First-principles data

compound & system & method & remark & activation enthalpy ΔH‡ at 298 K for the singlet pathway from isolated reactants [kJ mol⁻¹] \\
\hline
gas-phase reaction Si(CH3)3(N(CH3)2) + Si(NH2)4 → Si(CH3)3(NHSi(NH2)3) + HN(CH3)2 & second reactant: a molecular model of an amino group; surface modeled: silicon nitride & PW6B95-D3(BJ)//ωB97X-D3(BJ) & not checked against measurements & 126.3 \\